Calculated properties

When the (101) surface of monoclinic (P21/c) ZrO2 (with water at a chemical potential of -1.5 eV from a free molecule's energy at 0 K, lowest termination found) is calculated with r²SCAN+rVV10 (remark: this method missed its lab check), the surface energy is 1.59 J/m². When the (210) surface of antipolar orthorhombic (Pbca) HfO2 (long axis a, with water at a chemical potential of -1.5 eV from a free molecule's energy at 0 K, lowest termination found) is calculated with r²SCAN+rVV10 (remark: this method missed its lab check), the surface energy is 1.68 J/m².